Computed values

Cu (copper) [Fm-3m, no. 225], (111) cleavage through a layer of substitutional Ag on Cu sites, silver sheet concentration 18.09/nm², equivalent to 1 in each primitive planar cell, neutral supercell, split at an interlayer distance of 2.06 Å
functional: r²SCAN+rVV10 on r²SCAN geometries
remark: not checked against measurements
W_sep(with Ag) − W_sep(pure) per Ag atom for rigid cleavage: -0.35 eV
σ_max of the rigid traction–separation curve (estimated at the r²SCAN peak position): 16.5 GPa
relative change in maximum cleavage stress with respect to the pristine crystal, estimated at the separation where the r²SCAN traction peaks: -31.4 %